Calculated properties

When Pt₃W (Pmmm) is calculated with EAM (force field), the lowest zone-centre optic mode frequency (negative when imaginary) is 31.08 cm^-1.